Simulation summary

At the r2SCAN+rVV10 level, HfSBr₂ in Immm shows a density of 5.54 g/cm³, an energy above competing phases of 196 meV/atom and a cohesive energy of 4.64 eV/atom.
According to r2SCAN, SrCa₅Se in R3m has a density of 2.14 g/cm³ and a cohesive energy of 2.69 eV/atom.
At the PBEsol level, Li3Ti2O5 in C2/m shows a density of 3.83 g/cm³ and a states at Fermi level of 0.19 per eV per atom.
According to r2SCAN+D4, Li₄O(SO₄) in F4̄3m has a density of 1.99 g/cm³ and an energy above competing phases of 80 meV/atom.
According to r2SCAN+rVV10, Cu₄HfS₄ in I4̄2m has a density of 5.77 g/cm³, an energy above competing phases of 66 meV/atom and a cohesive energy of 4.64 eV/atom.
According to r2SCAN, BaGeTeS in Pmn21 has a density of 5.05 g/cm³, an energy above competing phases of 165 meV/atom and a cohesive energy of 3.95 eV/atom.
At the r2SCAN+rVV10 level, Tl₂HgSnTe₄ in I4̄2m shows a density of 7.90 g/cm³, an energy above competing phases of -17 meV/atom and a cohesive energy of 2.66 eV/atom.
At the r2SCAN+rVV10 level, HfBeB in P-6m2 shows a density of 9.82 g/cm³, a cohesive energy of 6.29 eV/atom and a states at Fermi level of 0.299 per eV per atom.
At the r2SCAN+rVV10 level, half-Heusler LuPtSb shows a density of 12.08 g/cm³, an energy above competing phases of -207 meV/atom and a cohesive energy of 5.80 eV/atom.
According to r2SCAN, NaBaOs4P4 in Cmmm has a density of 8.91 g/cm³, an energy above competing phases of 36 meV/atom, a cohesive energy of 5.51 eV/atom and a states at Fermi level of 0.39 per eV per atom.
At the r2SCAN+D3 level, CaGaTeBr3 in P3m1 shows a density of 4.06 g/cm³ and an energy above competing phases of 16 meV/atom.
At the r2SCAN+rVV10 level, LiSr₂Sn₃ in P6/mmm shows a density of 4.94 g/cm³, a cohesive energy of 3.30 eV/atom and a states at Fermi level of 0.288 per eV per atom.
At the r2SCAN level, Ba₂TaNbO₆ in Fm3̄m shows a density of 7.77 g/cm³, an energy above competing phases of 18 meV/atom, a cohesive energy of 6.69 eV/atom and a states at Fermi level of 0.29 per eV per atom.
According to r2SCAN, Rh3Sb in Pm-3m has a density of 11.81 g/cm³, an energy above competing phases of 9 meV/atom, a cohesive energy of 4.99 eV/atom and a states at Fermi level of 0.38 per eV per atom.
At the r2SCAN level, Ta₂RuB₂ in P4/mbm shows a density of 13.68 g/cm³, an energy above competing phases of 38 meV/atom, a cohesive energy of 7.64 eV/atom and a states at Fermi level of 0.35 per eV per atom.
At the r2SCAN+rVV10 level, α-PbO₂ shows a density of 9.79 g/cm³, an energy above competing phases of -57 meV/atom, a cohesive energy of 3.96 eV/atom and a states at Fermi level of 0.02 per eV per atom. Measurements on PbO2 (Pbcn) find a density of 9.8 g/cm³ (α (columbite), X-ray). Measurements on PbO2 (P42/mnm) find a cohesive energy of 970.7 kJ/mol (298.15 K, atomisation enthalpy at 298 K).
At the vdW-DF-cx level, TlBiTe₂ in R3̄m shows a density of 8.12 g/cm³ and an energy above competing phases of -32 meV/atom. Experiment gives TlBiTe2 (R-3m) a density of 8.06 g/cm³ (rhombohedral, experimental density).
At the HSE06 level, cubic perovskite SrPdH₃ shows a density of 5.85 g/cm³.
At the r2SCAN level, CaRhP in Pnma shows a density of 5.49 g/cm³, an energy above competing phases of 103 meV/atom, a cohesive energy of 4.69 eV/atom and a states at Fermi level of 0.46 per eV per atom.
According to r2SCAN+rVV10, Li₂GeN₂ in I4̄2d has a density of 3.84 g/cm³ and a cohesive energy of 3.99 eV/atom.
According to r2SCAN+rVV10, Pb₄MnSe₅ in R3̄m has a density of 7.86 g/cm³, an energy above competing phases of 38 meV/atom and a cohesive energy of 3.62 eV/atom.
At the r2SCAN level, K2Na3NpO6 in C2/m shows a density of 4.27 g/cm³ and a cohesive energy of 4.40 eV/atom.
According to r2SCAN+rVV10, NaAlSiO4 in P21 has a density of 2.47 g/cm³ and a cohesive energy of 5.98 eV/atom. As measured, NaAlSiO4 (low carnegieite, triclinic) has a density of 2.51 g/cm³ (293 K).
At the r2SCAN level, Hf3CuH4 in P4/mmm shows a density of 11.70 g/cm³, an energy above competing phases of 28 meV/atom, a cohesive energy of 4.47 eV/atom and a states at Fermi level of 0.36 per eV per atom.